Computed values

Formula	Space group	System	Functional	Remark	Trace of the relaxation volume tensor [Å³]	Biaxial strain coefficient of the formation energy, (001) plane, tensile strain positive [meV/%]	Strain derivative of the defect formation energy under uniaxial tension along [100] [meV/%]
alpha-Ti	P6_3/mmc, No. 194	substitutional Pd	r2SCAN	the same calculation in PBEsol missed its lab check	-4.2	40	13